Simulation summary

| Formula | System | Theory | Remark | Result |
|---|---|---|---|---|
| Si vacancy with added 3 H near the interface of nitrided SiO2 on 4H-SiC(11-20) | interface 1, 2.2 Å inside the 4H-SiC | r2SCAN meta-GGA | one site in one model; the defect moves or rebonds away from this site; includes a wider rearrangement of the stack; not checked against measurements | energy released on binding 3 free H atoms at constant charge +1 10.61 eV; energy released on binding 3 free H atoms at constant charge 0 12.02 eV; binding energy (positive if bound) relative to 3 free H atoms (Fermi level at mid-gap of 4H-SiC) 12.01 eV |
| near-interface V_Ga-3H complex at Al2SiO5 on GaN(0001) | d = 3.5 Å into GaN, interface 1: Ga-polar GaN(0001)/Al2SiO5 | r2SCAN meta-GGA | one site in one model; includes a wider rearrangement of the stack; not checked against measurements | energy released on binding 3 free H atoms at constant charge +1 12.73 eV |